With SevenNet-l3i5 (machine-learned potential), we obtain for ZrCr2N3 [Immm] (remark: without LO-TO splitting) a highest zone-center phonon frequency of 512 cm⁻¹.